First-principles data

With PBEsol on rescaled r2SCAN geometries, we obtain for an additional Cl atom in a-Ta₃₆Si₁₄N₅₀ (averaged over supercells, no ZPE correction) (remark: not checked against measurements; a most stable site has a host atom moved to another place, and a lower one may have been missed; the glass itself settled at a site, which makes this unsure; leaves out a cell with no converged saddle; for H in metallic glasses such barriers are mostly above the measured ones; a learned potential made the glass) an activation energy of diffusion of 4.22 eV.